Compound  Symmetry  Case  Method  Remark  Result
pristine Mo(110)  -  band of the umbrella of CH3 bonded to three Mo (mixed with the antisymmetric deformation of CH3 bonded to three Mo; one mode per cell) at the reacting site after the step OMe* → O* + CH3* (earlier: OMe is adsorbed alone), lateral cell size 1.1 nm²  PBEsol  such values missed their lab check in r2SCAN+rVV10; the product may have lower forms  ν̃_harm 1260 1/cm
amorphous mixed oxide of indium, gallium and zinc in the atomic proportions 1:4:1  -  O atom (bonded to 1 In, 2 Ga and 1 Zn; 3.30 Å from the defect) at an O vacancy with one H 3.1 Å away (charge -1; as H on metal; the missing O was bonded to 3 Ga; the metals nearest to the vacant site are Ga at 1.6 Å, Ga at 2.3 Å, Ga at 2.6 Å, Ga at 3.0 Å and Zn at 3.2 Å)  HSE06 on r2SCAN geometries  such values missed their lab check; a learned potential made the glass; it may ionize in a larger cell; metals trap two of the electrons, and in HSE06 such forms are almost never as stable as charge +1; includes a lasting rearrangement of the glass  oxygen-17 quadrupolar coupling C_Q 1.51 MHz
antipolar orthorhombic Pbca ZrO2 with a gallium cation fraction of 6.25% and a compensating oxygen-vacancy concentration of 1.56% of O sites  -  coherent with the (111) plane of the polar phase at +2% biaxial strain, in its own most stable orientation, one SQS supercell (Zr30Ga2O63)  PBEsol  not checked against measurements  total energy difference with respect to the Pca2_1 ferroelectric film 12.6 meV per formula unit
beta-Si3N4  -  P replacing Si neighboring a N vacancy (P_Si–V_N), N site type: 3 × Si at mean 1.74 Å, spin polarization 0 μB at q = -2 and 1 μB at q = -3  HSE06  it has rearranged away from the named sites; such values missed their lab check  lattice relaxation energy in charge state -2, starting from the relaxed structure of charge state -3 1.39 eV; Huang–Rhys factor in charge state -2, starting from the geometry of charge state -3 27; effective vibrational quantum ħΩ at charge -2 along the generalized coordinate Q between charge states -2 and -3 47 meV; lattice relaxation energy in charge state -3, starting from the relaxed structure of charge state -2 1.52 eV; Huang–Rhys factor in charge state -3, starting from the geometry of charge state -2 54; effective vibrational quantum ħΩ at charge -3 along the generalized coordinate Q between charge states -2 and -3 25 meV
A-type La2O3  -  N replacing O neighboring Si replacing La (N_O–Si_La), charge -1, spin 1/2, on the O site with 4 La at a mean 2.39 Å, about C1 symmetry, nucleus: La with 7 O at 2.41 to 2.94 Å, with the most spin  HSE06  this charge is never the stable one; the cell is far too small for this state; the isotropic part lacks core polarization  eigenvalue of the ¹³⁹La hyperfine interaction tensor with the smallest absolute value 24.9 MHz; principal ¹³⁹La hyperfine coupling of second-largest magnitude 25.9 MHz; principal ¹³⁹La hyperfine coupling of largest magnitude 58.2 MHz
the reaction Al(Me-amd)(C2H5)* → Al(Me-amd)* + C2H5* on Al/Cu-terminated θ-CuAl2(101)  -  Me-amd: N,N'-dimethylacetamidinate  rev-vdW-DF2  this method puts whole depositions too far uphill  reaction energy E_rxn, non-interacting separate adsorbates 0.16 eV
clean ZrN(100) surface after uptake of 19.1 S atoms/nm²  -  lateral cell area of 0.84 nm²  r2SCAN+rVV10  a rebuilt layer, which a real surface needn't reach; from a provisional projection; the slab may be too thin  ⟨ICOHP⟩ of S–Zr bonds for an added S atom bound to 4 Zr with at least one of them over 0.6 Å higher than itself -2.80 eV; avg. S-Zr ICOBI bond order (added S bonded to 4 Zr, ≥1 of them over 0.6 Å above it) 0.50
F-43m GaSb containing 2.7×10²⁰ cm⁻³ of Sn_Ga defects (1.56% of Ga sites)  -  neutral dopants in a periodic supercell, lattice constants fixed at the undoped r2SCAN+rVV10 values, without SOC  LAK on r2SCAN geometries  not checked against measurements  v_doped/v_undoped (band velocity at the Fermi surface, supercell folding corrected) 0.97; unfolded-band spectral weight at k_F 89 %; Sn character of the band at the Fermi surface 5.1 %; site-projected band weight at the Fermi surface (replaced atom, before doping) 0.8 %
Ge(110) surface with each top-layer Ge bonded to one H, after 17.7 O/nm² are adsorbed  -  reaction H2O(g) → O(surface) + H2(g), lateral cell area of 1.36 nm²  HSE06//r2SCAN+rVV10  r2SCAN+rVV10 missed its lab check on metals; a rebuilt layer, which a real surface needn't reach  ΔE_r averaged over coverage from 0 to this value 0.06 eV
surface-hydroxylated (0001) α-Al2O3 (areal density of bridging OH = 15.3 nm⁻²)  -  Cl atom (bonded to Nb; accepting an H bond from O; one of 5 alike) of intact adsorbed NbCl5, θ = 0.73 nm⁻²  PBEsol ΔSCF on r2SCAN+rVV10 geometries  not checked against measurements; a bond of the surface opens  Cl 2p3/2 chemical shift referenced to gas-phase NbCl5, mean of 5 Cl bonded to Nb -2.73 eV
surface reaction AlH(CH3)2(ads) → Al(CH3)2(ads) + H(ads) on Al/Co-terminated CoAl(110) initially covered with CH3 at 6.6 per nm²  -  simulation cell of 0.91 nm² in the surface plane  optB88-vdW//rev-vdW-DF2  this method puts whole depositions too far uphill; the layer rearranges into a higher form than its reference, and a lower one may exist; an adsorbed state may be short-lived  reaction energy E_rxn, non-interacting separate adsorbates 0.05 eV
bare TiN(100)  -  one impact of a neutral 50 eV Ar atom, incident along the normal, aimed at a point 0.1 Å from the middle of the widest gap between the top atoms, on a line that passes 1.40 Å from N at the top and 1.58 Å from N at the top, slab at 0 K, depths below the host's highest atom, negative above it  r2SCAN molecular dynamics  one trajectory, not a mean  total kinetic energy of the slab atoms after 438.8 fs 9.38 eV
HfF4(100) surface  -  reaction Hf* + F* + NH3(g) → Hf(NH2)* + HF(g) at a top Hf atom (originally bonded to 6 F), lateral cell area of 1.52 nm²  r2SCAN+rVV10  not checked against measurements  reaction energy of the ligand's uptake 0.76 eV
reaction HI* → H* + I* on Ir(111) precovered with 1.9 hfac per nm²  -  1.61 nm² cell, hfac: hexafluoroacetylacetonate  RPBE//rev-vdW-DF2  any barrier to entering the layer is left out; the saddle is mainly another motion than the bond's breaking  TS energy vs. gas-phase reactant 0.16 eV
amorphous In-Ga oxide (In:Ga = 1:2)  -  O atom (bonded to 2 In and 1 Ga; 3.36 Å from the defect) at interstitial H (charge +1; as a hydroxyl; nearest metals Ga at 2.6 Å, Ga at 2.6 Å, Ga at 2.7 Å, Ga at 3.1 Å and In at 3.3 Å)  LAK on r2SCAN geometries  such values missed their lab check; a learned potential made the glass; includes a lasting rearrangement of the glass  oxygen-17 quadrupolar coupling C_Q 5.01 MHz
Zn atom dissolved interstitially in amorphous W64B20N16  -  inserted into the largest voids, then relaxed, average over sites  r2SCAN  a learned potential made the glass  Zn Bader charge at the local minimum 0.23 e; Bader atomic volume of Zn in the relaxed resting position 10.8 Å³; local moment on the Zn atom at its resting site 0 μB; distance from Zn to its nearest neighbor at rest 2.03 Å
GaP  F-43m  interstitial Zn at the Ga core of the Lomer edge dislocation, Burgers vector 1/2⟨110⟩, line along ⟨110⟩, glide plane (001), core structure: 5/7 ring, one defect per 15.4 Å of line  r2SCAN  the crystal between the cell's cores is strongly sheared  shortest interatomic distance from Zn in the bulk crystal (charge state +2) 2.40 Å; Löwdin charge of Zn in the bulk, charge state +2 1.44 e
amorphous Ga-Zn oxide (Ga:Zn = 1:1)  -  Zn atom (bonded to 4 O; 3.53 Å from the defect) at an O vacancy holding one H (charge -1; as H on metal; the missing O was bonded to 2 Ga and 1 Zn; nearest metals Zn at 1.7 Å, Ga at 1.9 Å, Zn at 2.5 Å, Zn at 3.0 Å and Ga at 3.1 Å)  r2SCAN  not checked against measurements; a learned potential made the glass; metals trap two of the electrons; includes a lasting rearrangement of the glass; without the cell's charged background, about 0.2 eV higher per unit of positive charge; with the core hole its sign may differ  initial-state Zn 1s core-level shift (CLS) from the mean Zn binding energy in the defect-free film 0.17 eV; initial-state ΔBE(Zn 1s) vs. the same atom without the defect 0.20 eV
H_i close to the Si(001)–HfO2 boundary  -  HfO2 on the lower Si(001) face, interface 2, 7.9 Å into the Si, bonded to 2 Si for q = +1, to 1 Si for q = -1  r2SCAN  one site in one model; a metastable level in HSE06; its depth differs with its charge; the same calculation in HSE06 missed its lab check  0/-1 trap level above the silicon valence band edge 0.59 eV
α-quartz SiO2  P3221  vacancy of O next to interstitial H, net spin 0 μB at charge +1 and 1 μB at charge 0  HISS + one-dimensional multiphonon theory with HSE06 coupling  one charge is never the lowest (negative U); one vibration describes it poorly; from an extrapolated curve; such values missed their lab check badly, and real capture can be far faster  σ_n (direct multiphonon, 300 K, q = +1) 1.1e-14 cm²
InP  F-43m  interstitial Cu at the In core of the 30° Shockley partial, Burgers vector 1/6⟨112⟩, line along ⟨110⟩, glide plane (111), core structure: glide set, with its core atoms paired along the line, one defect per 16.7 Å of line  HSE06 on r2SCAN geometries  the same calculation in r2SCAN missed its lab check in Si; includes the potential of a charged line, which depends on the cell  binding energy to the dislocation in charge state +1 (positive = attractive) 0.41 eV
4H-SiC  P63mc  interstitial Ir, 4H polytype, charge +2, spin 1/2, about Cs symmetry, nucleus: Si with 4 C at 1.87 to 1.88 Å, 3.76 Å from the atom with the most spin  r2SCAN on HSE06 geometries  this charge is never the stable one; sensitive to the k-mesh; the isotropic part lacks core polarization  isotropic ²⁹Si hyperfine parameter A_iso -24.6 MHz; ²⁹Si anisotropic hyperfine parameter b (with A∥ = a + 2b) -2.51 MHz
Si–O bond cleavage in SiF3-OSiH3 (a cluster model of SiO2) by aqueous F⁻ in the presence of NH4⁺  -  3 extra explicit H2O, [preassociated etchant] = 1 M, associative mechanism  PBE0-D3(BJ)/SMD//B3LYP-D4  this method missed its lab check; the change with temperature is unreliable  log10 of the per-bond transition state theory rate in s⁻¹ at 80 °C with 1 M preformed etchant complex 7.3
amorphous mixed oxide of indium, gallium and zinc in the atomic proportions 3:1:2  -  O atom (neighbours Zn at 1.95 Å (which has 4 O), Ga at 1.96 Å (5 O), Zn at 1.97 Å (4 O), Zn at 2.07 Å (4 O)), defect-free, melt-quenched sample 7, broadened by 1 eV, energy scale aligned to the experimental peak of ZnO  LAK with a full core hole on r2SCAN geometries  such values missed their lab check; a learned potential made the glass  O K-edge absorption threshold (taken at a cross-section of 0.25 Mb) 532.44 eV; O K-edge absorption centroid position in the 528–548 eV window 538.68 eV; 1st peak energy in O K-XANES (of 4 peaks) 534.3 eV; hν at the 2nd of 4 O K-edge absorption maxima 537.9 eV; E_peak (O K-edge absorption, peak 3 of 4) 542.8 eV; oxygen K-edge absorption peak energy (4th of 4 peaks) 546.8 eV